DFT results

Compound	Symmetry	experimental value	Functional	Shear elastic modulus [GPa]	Elastic modulus [GPa]
MgYZn₄	P6/mmm, no. 191	-	r2SCAN meta-GGA	44	111
AlGaTe₄Zn	I4̄, no. 82	-	r2SCAN meta-GGA	22	55
Cd₂Hg₂Te₅Zn	C2, no. 5	-	r2SCAN meta-GGA	16	42
FeIrO4	Cmmm	-	r²SCAN+U	98	257
GaSb	I4/mmm, no. 139	GaSb (cubic, F-43m): Young's modulus 76 GPa (298 K); GaSb (phase not stated): shear modulus 34.2 GPa (isotropic average)	r2SCAN meta-GGA	23	60
NbNiAs2	Pnma	-	r2SCAN meta-GGA	84	215
B₂LaNi₂	I4/mmm, no. 139	-	r2SCAN meta-GGA	48	127
Ge₄HfTi	Amm2, no. 38	-	r2SCAN meta-GGA	77	190